## Ti3Mo3Ge2Si (P-62m, No. 189), -2% uniaxial deformation along [0001]
r2SCAN results
avg. transverse strain εT: 0.516 %

## Y2Sc2AlN5 (R3m), -2% uniaxial strain along [1-100]
HSE06 results
avg. transverse strain εT: 0.529 %

## rhombohedral LaAlO3 (R-3c), +0.8% uniaxial strain along [0001]
r2SCAN results
avg. transverse strain εT: -0.150 %

## Rb3K3TeS2Se3 (R3, No. 146), -0.75% uniaxial deformation along [1-100]
HSE06 results
avg. transverse strain εT: 0.230 %

## InBPSb (R3m, No. 160), -1.5% uniaxial deformation along [0001]
r2SCAN results
avg. transverse strain εT: 0.297 %

## CdZnS2 (R3m), -1.6% uniaxial strain along [0001]
r2SCAN results
avg. transverse strain εT: 0.507 %

## Cd5HgSe4Te2 (P3m1, No. 156), +4.5% uniaxial deformation along [11-20]
r2SCAN results
avg. transverse strain εT: -1.696 %

## 4H-SiC (P63mc), +0.8% uniaxial strain along [11-20]
r2SCAN results
avg. transverse strain εT: -0.107 %

## B4N2PAs (R3m, No. 160), -1.5% uniaxial deformation along [0001]
HSE06 results
avg. transverse strain εT: 0.223 %

## CaZn2P2 (P-3m1, No. 164), +4.5% uniaxial deformation along [11-20]
r2SCAN results
avg. transverse strain εT: -0.876 %

## Pb5SSe3Te (I4mm, No. 107), -1.5% uniaxial deformation along [001]
HSE06 results
avg. transverse strain εT: 0.176 %

## Ga3AlN4 (I-42m, No. 121), -3% uniaxial deformation along [001]
r2SCAN results
avg. transverse strain εT: 1.095 %

## vanadium diboride (VB2) (R-3m, No. 166), -0.8% uniaxial deformation along [0001]
r2SCAN results
avg. transverse strain εT: 0.128 %

## tetragonal PdO (P42/mmc), +3% uniaxial strain along [001]
r2SCAN results
avg. transverse strain εT: -1.383 %

## NaAg4Cl5 (I4/mmm, No. 139), +1.5% uniaxial deformation along [001]
HSE06 results
avg. transverse strain εT: -0.530 %

## Cd3Zn2Te5 (R3m, No. 160), -1.5% uniaxial deformation along [11-20]
HSE06 results
avg. transverse strain εT: 0.450 %

## Lu2PdAg (P4/mmm, No. 123), +0.5% uniaxial deformation along [110]
r2SCAN results
avg. transverse strain εT: -0.161 %

## Ba3Au2Zn2As4 (P-3m1), +3% uniaxial strain along [1-100]
r2SCAN results
avg. transverse strain εT: -0.758 %

## InAl2PAs2 (P3m1, No. 156), -1% uniaxial deformation along [0001]
r2SCAN results
avg. transverse strain εT: 0.217 %

## Gd3ZrO (P-4m2, No. 115), -4.5% uniaxial deformation along [001]
PBEsol results
avg. transverse strain εT: 1.620 %

## barium zincate (BaZnO2) (P3121, No. 152), -2.4% uniaxial deformation along [0001]
r2SCAN results
avg. transverse strain εT: 0.784 %

## Nb2MoCo (P4/mmm, No. 123), +3.6% uniaxial deformation along [001]
r2SCAN results
avg. transverse strain εT: -0.925 %

## SnGe (P-6m2, No. 187), -3% uniaxial deformation along [0001]
r2SCAN results
avg. transverse strain εT: 0.486 %

## TaNi5 (P-62m), -1.5% uniaxial strain along [0001]
r2SCAN results
avg. transverse strain εT: 0.458 %